Calculated properties

- BaFe2H6 (10-11) surface (#191), 9.2 Å film: HSE06 D(E) averaged from about 0.2 eV below to about 0.2 eV above EF 0.060 states/eV per atom, spin polarization near the Fermi level 34.36 %, highest spin magnetic moment among all atomic sites 2.874 μ_B
- NaLaTl2I6 (#146): mBEEF E_form -1.37 eV atom⁻¹
- ordered MgTe0.5S2.5 (#15): PET-OMat-S (machine-learned potential) volume per atom 22.7 Å³ per atom
- Sc2S (110) surface (#129), 10.2 Å film: r2SCAN D(E) averaged from about 0.2 eV below to about 0.2 eV above EF 0.738 states/eV per atom
- ordered Hf0.5Zr0.5N (#59), tungsten dopant on a hafnium site (W_Hf), 1 in 8: r2SCAN (remark: doubtful) substitution energy E_sub 3.51 eV
- HfCu2In (110) surface (#225), 8.9 Å film: r2SCAN surface energy σ 1.58 J/m2
- EuCoGe3 (#107), aluminum dopant on a germanium site (Al_Ge) (6-fold site), 1 in 15: PBEsol unit-cell parameter a 4.226 angstrom, lattice parameter c 9.847 angstrom, average nearest-neighbor distance at the 2-coordinate dopant site 2.357 angstrom, per-atom volume change ΔV/V0 -0.007 %
- Ga2Sn2Bi (I4/mmm), neutral Ga vacancy, 25-atom cell: PBEsol D(E) averaged from about 0.4 eV below to about 0.4 eV above EF 0.531 states/eV per atom
- SrCuO6I (#149): HISS magnetic moment 0.22 μB/atom
- Ti4CuZn, (110) slab, about 10 Å thick, with Ni for the outermost Cu: r2SCAN magnetic moment 0.27 μB/atom
- Ti3IrO (#140), neutral vacant titanium site (Va_Ti) (14-fold site), 30-atom cell: r2SCAN mean radial shift ⟨Δr⟩ of the defect's first neighbours (negative if inward) 0.008 angstrom, displacement d_max of the most displaced host atom 0.100 angstrom
- Sc2SbTe (#160), neutral vacant tellurium site (Va_Te), 28-atom cell, from the pure elements: SevenNet-0 (machine-learned potential) defect formation energy 3.43 eV
- RuNi2Cu2Al5 (#38): HSE12s theoretical energy gap 0.00 eV
- Ti4RuIr7Al4 (Amm2), middle pair: HSE06 D(E) averaged from about 0.4 eV below to about 0.4 eV above EF 0.220 states/eV per atom
- Ti5MnRh4 (101) surface (#123), 8.7 Å film: PBEsol D(E) averaged from about 0.2 eV below to about 0.2 eV above EF 0.837 states/eV per atom, spin polarization near the Fermi level 14.77 %, highest spin magnetic moment among all atomic sites 0.648 μ_B
- BaNi2Ge (R-3m), (11-20) surface, 8.2 Å film: PBEsol surface energy σ 1.09 J/m2